DFT results

r2SCAN predicts that BaWF6 [R-3m] (remark: doubtful: the gap is so narrow that the bands may be inverted) has a m_h* (harmonic average over directions) of 2.417 m₀.